Calculated properties

We ran a mean-field microkinetic model on RPBE//rev-vdW-DF2 (worse than guessing on published processes) on thermal ALD of Rh on Rh(111) using (EtCp)Rh(CO)2 followed by N2O (doses: 10 Pa for 2 s then 100 Pa for 10 s, with 5 s purges) (remark: this model missed its lab check; the model has no sink for the precursor's carbon, so any that stays limits growth; unlimited, CVD-like growth from an endless supply of gas, with solid C favoured; may be a numerical spike) and found that its net Rh growth per cycle (100 °C) is 3.7 atoms/nm². We ran a mean-field microkinetic model on RPBE//rev-vdW-DF2 (worse than guessing on published processes) on thermal ALD of RhSi on Si-terminated MnP-type RhSi(011) (b < a < c) using RhF6 followed by SiH3Cl (doses: 10 Pa for 2 s then 100 Pa for 10 s, with 5 s purges) (remark: this model missed its lab check; some by-products' volatility is assumed; saturation is unsure, as dense layers rebuild the surface; etching; that may be false, as this functional puts deposition too far uphill; the amount may depend on the film's assumed reach; etching may be this functional's error) and found that its net Rh growth per cycle (400 °C) is -7.5 atoms/nm² and its net Si growth per cycle (400 °C) is -7.5 atoms/nm².